Simulation summary

- the gas-phase reaction SbH2(iBu) → SbH3 + Me2C=CH2: transition-state theory on CCSD(T)//PBE0-D3(BJ) (remark: not checked against measurements) log10 of the HPL rate constant k∞ in s⁻¹ at 200 °C -12.5, log10 of the HPL rate constant k∞ in s⁻¹ at 300 °C -7.9, log10 of the HPL rate constant k∞ in s⁻¹ at 400 °C -4.7
- gas-phase reaction AlH2(SMe) → AlH + MeSH: transition-state theory on r²SCAN-D4//PBE0-D3(BJ) (remark: not checked against measurements; the saddle lies below the separated products; the program warned about an electronic state) log10 of the HPL rate constant k∞ in s⁻¹ at 200 °C -13.6, log10 of the HPL rate constant k∞ in s⁻¹ at 300 °C -8.9, log10 of the HPL rate constant k∞ in s⁻¹ at 400 °C -5.5
- gas-phase reaction Sr(OiPr)2 → SrH(OiPr) + Me2CO: transition-state theory on CCSD(T)//ωB97M-V (remark: not checked against measurements; the saddle lies below the separated products) log10 of the HPL rate constant k∞ in s⁻¹ at 200 °C -4.6, log10 of the HPL rate constant k∞ in s⁻¹ at 300 °C -0.3, log10 of the HPL rate constant k∞ in s⁻¹ at 400 °C 2.6
- gas-phase reaction AlMe2(O2CH) → AlHMe2 + CO2: transition-state theory on ωB97M-V//PBE0-D3(BJ) (remark: not checked against measurements; the saddle lies below the separated products) log10 of the HPL rate constant k∞ in s⁻¹ at 200 °C -7.1, log10 of the HPL rate constant k∞ in s⁻¹ at 300 °C -3.4, log10 of the HPL rate constant k∞ in s⁻¹ at 400 °C -0.8